Simulation summary

The reaction aniline → NHPh* + H* (dissociative adsorption) on clean Cu(111) (surface cell area 0.88 nm²) was studied in r²SCAN+rVV10, where its zero-point correction to E_a from the adsorbed state equals -0.29 eV, its zero-point vibrational contribution to the energy of the activated complex, relative to the separated reactants equals -0.25 eV, its zero-point energy correction to the adsorption energy before reaction equals 0.04 eV and its difference in zero-point energy between the product and the separated reactants (product minus reactants) equals -0.17 eV. Within RPBE//rev-vdW-DF2, AlH2(CH3O)(a) → AlH2(a) + CH3O(a) at the Al-terminated Al3Ta(110) surface (remark: the top lies below the separated reactants or products) is found to have a transition-state energy relative to the adsorbed reactant of 0.52 eV and an E_TS − E(gas-phase reactant) of -1.32 eV. Within PBE0-D3(BJ), gaseous Al(GeH3)Cl2 is found to have an Al-L bond length (L bound through Ge) of 2.444 angstrom, an Al-L bond length (L bound through Cl) of 2.090 angstrom, a partial charge on the central Al from IAO population analysis of 0.83 e and a central-atom Al charge from Bader charge analysis of 2.18 e. Within HSE06 + one-dimensional multiphonon theory, an As–Se defect pair (As_Si–Se_Si) in silicon (spin state with total moment 0 μB for defect charge +1 and 1 μB for defect charge 0) (remark: from an extrapolated curve; other routes probably dominate; such values missed their lab check badly, and real capture can be far faster) is found to have a direct nonradiative multiphonon electron capture cross section at room temperature, initial charge state +1 of 1.7e-14 cm², a direct nonradiative multiphonon electron capture cross section at T = 150 K, initial charge state +1 of 1.2e-14 cm², a direct nonradiative multiphonon electron capture cross section at T = 450 K, initial charge state +1 of 1.9e-14 cm², an electron capture coefficient C_n at room temperature by direct multiphonon capture, initial charge state +1 of 3.4e-07 cm³/s and an activation energy of the electron capture cross-section near 300 K, charge state +1 of 0.01 eV. Within DFT (LDA), wurtzite AlN alloyed with Li and P at 8.33% and 8.33% of the cation sites, respectively (σ = 0, monodomain, single SQS configuration, Al40Li4P4N48) (remark: not checked against measurements) is found to have an elastic constant C11 of 345 GPa, an elastic constant C12 of 128 GPa, an elastic constant C13 of 105 GPa, an elastic constant C33 of 281 GPa and an elastic constant C44 of 104 GPa. Within DFT-r2SCAN, a free-standing [111] nanowire (d = 0.98 nm) of silver (space group Fm-3m, No. 225) (31 atoms per unit cell) (remark: not checked against measurements) is found to have an excess energy with respect to bulk at 0 K of 0.506 eV atom⁻¹ and an effective surface energy γ_eff at 0 K (excess energy per nominal area) of 1.15 J/m^2. an isolated neutral Ge–Pb atom pair (lowest state found, referenced to the free atoms) was studied in scalar-relativistic ωB97M-V (remark: not checked against measurements), where its E_int at R = 0.8 Å equals 579.8 eV, its E_int at R = 0.9 Å equals 355.5 eV and its E_int at R = 1 Å equals 219.2 eV. Within ωB97M-V//ωB97X-D3(BJ), the gas-phase dissociation GeMeI⁻ → GeMe + I⁻ (remark: not checked against measurements) is found to have a dissociation energy at 0 K of 1.14 eV. Within PBEsol ΔSCF on r²SCAN+rVV10 geometries, an O atom (in C3H6O; bonded to C, and to Si of the surface) of reacted acetone (inserted into a surface Si-O bond) on dehydrated amorphous SiO2 with strained, exposed Si sites and 1.4 free OH/nm² (areal coverage of 0.69 per square nanometer) (remark: its lab check passed, but had no case like this; one small patch, and a learned potential made the glass; the surface is metastable, as it has a lower form; other products may be lower) is found to have an O 1s core ionization energy (relative to the vacuum level of the surface with no adsorbate, calibrated using one experimental peak) of 537.98 eV and an O 1s BE shift from the substrate signal of -0.19 eV. Within HSE06 on r²SCAN geometries, a Ga atom (bonded to 4 O; 2.43 Å from the defect) at interstitial H (charge -1; as a hydroxyl; nearest metals Ga at 2.4 Å, Zn at 2.6 Å, In at 2.6 Å, Ga at 3.0 Å and Ga at 3.1 Å) in InGaZnO4 in a low-density amorphous state at 4.75 g/cm³ (remark: such values missed their lab check; a learned potential made the glass; metals trap two of the electrons, and in HSE06 such forms are almost never as stable as charge +1; includes a lasting rearrangement of the glass) is found to have a nuclear quadrupole coupling constant C_Q of ⁷¹Ga of 28.7 MHz. the reaction Ni(iPr-amd)2* + H* → Ni(iPr-amd)* + HiPr-amd* on Ni/Si-terminated NiSi(111) (HiPr-amd: N,N'-diisopropylacetamidine, iPr-amd: N,N'-diisopropylacetamidinate) was studied in harmonic transition-state theory on RPBE//rev-vdW-DF2 (remark: the path may rise further; the barrier may be far too high, as the path may not begin at the reactant's lowest pose; only an estimate, as no saddle converged), where its log10 of the forward reaction rate per site in s⁻¹ at unit coverages and 200 °C equals -7.5, its log10 of the forward reaction rate per site in s⁻¹ at unit coverages and 300 °C equals -4.1, its log10 of the forward reaction rate per site in s⁻¹ at unit coverages and 400 °C equals -1.7 and its log10(k_rev/s⁻¹) at 300 °C, per site at unit coverages equals -26.1. the gas-phase reaction WF6 + SiH(OSiH3)3 → W(Si(OSiH3)3)F5 + HF (second reactant: a molecular model of a hydride; surface modeled: silica) was studied in ωB97M-V//ωB97X-D3(BJ), where its κ_Eckart (highest TS, 100 °C) equals 2.1, its κ_Eckart (highest TS, 200 °C) equals 1.6, its κ_Eckart (highest TS, 300 °C) equals 1.4 and its κ_Eckart (highest TS, 400 °C) equals 1.2. Re replacing Hf (Re_Hf) in monoclinic hafnium oxide (space group P21/c, No. 14) (spin state with total moment 3 μB for defect charge 0 and 2 μB for defect charge -1) was studied in r²SCAN + one-dimensional multiphonon theory with HSE06 coupling (remark: such values missed their lab check badly, and real capture can be far faster), where its direct nonradiative multiphonon electron capture cross section at room temperature, initial charge state 0 equals 5.4e-15 cm². Within ωB97M-V//ωB97X-D3(BJ), the gas-phase dissociation Si(nBu)F3⁺ → SiF3 + nBu⁺ (rearranged) (remark: not checked against measurements) is found to have a dissociation energy at 0 K of 0.97 eV. an intermediate of the gas-phase ligand exchange Pt(MeCp)(CH3)3 + Al(CH3)2Cl → Pt(MeCp)(CH3)2Cl + Al(CH3)3 (singlet, with both the old and the new bonds) was studied in ωB97X-D3(BJ), where its entropy relative to the separated reactants at 298 K and 1 bar equals -214.3 J/(mol K), its additional inter-reactant Pt–Al bond distance equals 2.47 angstrom, its order of the additional platinum-aluminum bond between the two reacting species from Mayer analysis equals 0.19, its additional inter-reactant Pt–C bond distance equals 2.49 angstrom, its order of the additional platinum-carbon bond between the two reacting species from Mayer analysis equals 0.21 and its sum of Hirshfeld charges on the atoms of the first reactant equals 0.10 e. Bis(ethylcyclopentadienyl)ruthenium adsorbed on a full inhibitor layer of (dimethylamino)trimethylsilane (bound by SiMe3(NMe2) + H* → SiC3H9* + C2H7N; 2.5 per nm²) on disordered RuO2 layer on Ru(0001), with 3.8 OH per nm² (a model of ruthenium's native oxide) (1.57 nm² cell, gas at 10 Pa) was studied in transition-state theory on r²SCAN+rVV10 (remark: not checked against measurements; one patch of a glass that a learned potential made; with estimated vibrations), where its base-10 logarithm of the equilibrium fractional coverage of the intact adsorbate at 250 °C, without reactions equals -8.3. Within HSE06-D3(BJ)//r²SCAN+rVV10, the reaction Cl* + H* → HCl(g) (recombinative desorption) at an atom of a step's edge and the lower terrace's nearest (C-Cl and Si-H) on otherwise H-covered 4H-SiC(0001) with bilayer steps (2.62 nm² cell) (remark: r2SCAN+rVV10 missed its lab check on barriers) is found to have a barrier height of 2.65 eV, an E_b,rev from an intermediate state of 0.33 eV and a ΔE‡_overall, largest rise from any state to a subsequent one, desorption step included of 2.71 eV. Within RPBE//rev-vdW-DF2, the reaction chain-C6* → 2 CCC* on Si-terminated NbSi2(10-12) (chain-C6: a chain of bare carbon atoms) (remark: the surface itself rearranges) is found to have a transition-state energy relative to the adsorbed reactant of 1.50 eV. Within r²SCAN+rVV10, monoclinic (P21/c) HfO2 with Ce on 12.5% of the cation sites, with the dopants filling adjacent cation planes in turn, normal to the polar phase's c axis (stress-free, Hf28Ce4O64 cell) is found to have a monoclinic β angle of 98.9 ° and a volume per cation site of 35.27 Å³. gaseous ZnMe(iPr) (name: isopropyl(methyl)zinc) was studied in binary-encounter-Bethe (BEB) theory on Hartree-Fock orbitals with an ωB97M-V threshold (remark: not checked against measurements), where its σ_ion (total, electron impact, 70 eV) equals 14.2 Å², its σ_ion (total, electron impact, 100 eV) equals 13.9 Å², its σ_ion (total, electron impact, 200 eV) equals 11.3 Å², its σ_ion (total, electron impact, 500 eV) equals 6.88 Å² and its σ_ion (total, electron impact, 1000 eV) equals 4.28 Å². decomposition of adsorbed Co(PF3)4 to adsorbed Co(PF3)3 and adsorbed PF3 on Al/Co-terminated CoAl(110) was studied in RPBE//rev-vdW-DF2 (remark: this method puts whole depositions too far uphill), where its ΔE_r (each adsorbed species calculated separately) equals -1.92 eV. Within optB88-vdW//rev-vdW-DF2, CH3CH2CH3 on the silicon-terminated (021) surface of C49-phase TiSi2 (lattice parameters a < c < b) (remark: the same calculation in rev-vdW-DF2 missed its lab check on binding energies) is found to have a G_ads (harmonic), 10 Pa, 200 °C of 0.70 eV, a G_ads (harmonic), 10 Pa, 300 °C of 0.91 eV and a G_ads (harmonic), 10 Pa, 400 °C of 1.11 eV. CO adlayer on the Si-terminated CoSi2 (111) facet (1.12 nm² surface supercell) was studied in r²SCAN+rVV10//rev-vdW-DF2 (remark: not checked against measurements), where its average chemisorption or physisorption energy per adsorbate at 12.6 per nm², negative if bound equals -0.85 eV. the gas-phase dissociative electron attachment e⁻ + TaCl5(PMe3) → TaCl4(PMe3)⁻ + Cl was studied in ωB97M-V//ωB97X-D3(BJ) (remark: not checked against measurements), where its minimum energy thermochemically required for the reaction at 0 K equals 1.79 eV. the gas-phase dissociation pyrazine → C4H3N2 (SMILES [c]1cnccn1) + H was studied in ωB97M-V//ωB97X-D3(BJ) (remark: not checked against measurements), where its ΔE_diss(0 K) equals 4.62 eV. Within HSE06+rVV10 on r²SCAN+rVV10 geometries, one Hf atom on a free-standing trigonal-prismatic (1H) MoS2 monolayer missing two adjacent S atoms from its upper face (remark: the same calculation in r2SCAN+rVV10 missed its lab check) is found to have an E_b at the lowest-energy site, relative to the free atom (positive = bound) of 7.38 eV, an energy at the penetration transition state, referenced to the free atom of -3.30 eV, an energy of the lowest-energy site referenced to the adatom on the pristine sheet of -4.75 eV and a ΔE_TS for passing through the sheet (ref. adatom on pristine sheet) of -0.67 eV. the gas-phase reaction ZrCp2(NMe2)2 → ZrCp2(NMe2) + NMe2 was studied in a collision-limit estimate on PBE0-D3(BJ) (remark: not checked against measurements), where its upper bound on log10(k∞/s⁻¹) at 200 °C equals -9.5, its upper bound on log10(k∞/s⁻¹) at 300 °C equals -4.4 and its upper bound on log10(k∞/s⁻¹) at 400 °C equals -0.8. TiCl4 on clean monoclinic WO3(001) (adsorbed as the whole molecule, 0.92 per square nanometre) was studied in r²SCAN+rVV10, where its adsorbate net charge from Bader analysis equals 0.04 e and its adsorption-induced vacuum level shift equals 0.24 eV. Within r²SCAN+rVV10, the removal of one surface atom as IrF(g) on F-adsorbed Ir(111) (θ = 1.3 F/nm², initially adsorbate-free surface) (surface unit cell of 0.76 nm²) (remark: not checked against measurements; an upper bound) is found to have a removal energy of the most easily removed site found, with surface species providing any ligands of 8.72 eV. Within B3LYP-D4/C-PCM with no outer waters, [Y(OH)2(H2O)5]+ in water (capped octahedral, singlet) is found to have a highest ν_harm of 3839 cm^-1. gaseous Mo(CO)3(PF3) (name: tricarbonyl(trifluorophosphine)molybdenum) was studied in ωB97M-V//ωB97X-D3(BJ), where its energy of the optimised cation relative to the vertically ionised molecule equals -0.48 eV and its anion relaxation energy (E_relaxed − E_neutral geometry) equals -0.27 eV. H replacing As (H_As) in cubic boron arsenide (1×10²⁰ cm⁻³ neutral defects, H displaced from the lattice site after relaxation) was studied in PBEsol (partly with r²SCAN force constants) + T-matrix and Boltzmann transport (remark: the same calculation in r2SCAN missed its lab check; from a small supercell, whose images affect the defect strongly), where its average phonon-defect relaxation rate 1/τ at 1.5 THz, mass mismatch only equals 0.22 ns⁻¹, its average phonon-defect relaxation rate 1/τ at 2 THz, mass mismatch only equals 0.65 ns⁻¹, its average phonon-defect relaxation rate 1/τ at 3 THz, mass mismatch only equals 3.0 ns⁻¹, its average phonon-defect relaxation rate 1/τ at 4 THz, mass mismatch only equals 10 ns⁻¹, its average phonon-defect relaxation rate 1/τ at 6 THz, mass mismatch only equals 51 ns⁻¹ and its average phonon-defect relaxation rate 1/τ at 8 THz, mass mismatch only equals 55 ns⁻¹.